Pb2CdSeTe2 (Imm2), (1 0 0) surface, d_slab = 8.7 Å
functional: vdW-DF2
conduction band minimum below the vacuum level: 4.57 eV

Ag2HgSiSe3Te (Cm), (010) surface, 16.7 Å film
functional: r2SCAN+SOC
conduction band minimum below the vacuum level: 4.77 eV

YInGaN3, (100) film, about 11 Å thick (on the ordered crystal's own axes), with Sb for the outermost N
functional: HSE
conduction band minimum below the vacuum level: 3.83 eV

Rb2AgTaS4 (Fddd), (010) surface, 16.9 Å film
functional: HSE
conduction band minimum below the vacuum level: 2.65 eV